Simulation summary

Compound; Space group; Case; Method; Electron affinity [eV]
MoSe2; -; sheet; GGA-PBEsol; 3.77
Cu2WS4; -; sheet; GGA-PBEsol; 4.08
LiAlO2; P41212; (001) surface, 6.3 Å film; HSE06@PBE; 2.17
B3 MgTe; -; (110) surface plane, film thickness 16.1 Å; LDA; 3.72